Crystal, Symmetry, Theory, Remark, Result
Fe₉ZnSi₂, I4/mmm, r²SCAN, -, number of electrons in occupied 3d states per Fe atom 6.8; normalized first moment of the occupied Fe 3d projected density of states about EF -2.59 eV; number of electrons in occupied 3d states per Zn atom 9.9; normalized first moment of the occupied Zn 3d projected density of states about EF -7.47 eV; number of electrons in occupied 3p states per Si atom 3.3; normalized first moment of the occupied Si 3p projected density of states about EF -4.70 eV
Bi(NO₃)₃, P2₁/c, r²SCAN+rVV10, -, mean Bader atomic volume of bismuth 16.3 Å3; mean Bader atomic volume of nitrogen 5.8 Å3; mean Bader atomic volume of oxygen 14.6 Å3
Pt₂Ge, I4/mmm, r²SCAN, "metallic, and in good metals electrons carry most of the heat", carrier thermal conductivity at 300 K according to the Wiedemann–Franz law 120 W/m-K; B/G 3.49; longitudinal sound velocity vL 4.21 km/s; shear wave velocity 1.92 km/s; Debye velocity 2.16 km/s; θ_Debye 252 K; minimum phonon thermal conductivity 0.69 W/m-K
Ti₃VC₄, Cmmm, r²SCAN, -, elastic stiffness constant C11 549 GPa; elastic stiffness constant C12 134 GPa; elastic stiffness constant C13 148 GPa; elastic stiffness constant C22 573 GPa; elastic stiffness constant C23 134 GPa; elastic stiffness constant C33 549 GPa
KInZrCl6, P-31c, r²SCAN+rVV10 shifted to the HSE06 gap, -, n(E ⊥ c) at 589 nm 1.96; refractive index along the c axis at 589 nm 1.94
CaNi₄Sb₁₂, Im3̄, r²SCAN, -, total DOS at the Fermi energy calculated with SOC 0.66 per eV per atom
Ti₈Bi₂Sb, C2/m, r²SCAN, -, magnitude of e²qQ/h at the Sb site 89.5 MHz; highest NQR transition frequency for Sb 23.8 MHz
RbGeIBr2, P21/m, r²SCAN+rVV10, -, electron DOS mass mde 0.93 m0; conduction-band effective DOS at 300 K 2.2e+19 cm^-3; energy of the next conduction band above the lowest one 0.19 eV; mh 4.4 m0; density of states effective mass of holes 7.0 m0; Nv at 300 K 4.7e+20 cm^-3